Calculated properties

Q: What does r²SCAN+rVV10 give for dichlorobis(cyclopentadienyl)hafnium adsorbed on Cu2O(100) with bridging OH at an areal density of 5.6/nm², standing in for copper's native oxide (1.43 nm² surface unit cell)?
A: The nearest-neighbor distance from the molecule's Hf to surface O is 2.24 Å, the nearest-neighbor distance from the molecule's Cl to surface H is 2.28 Å, the maximum fractional increase in the molecule's Hf-Cl bond length upon adsorption is 10 % and the net Bader charge on the adsorbed molecule is 0.00 e.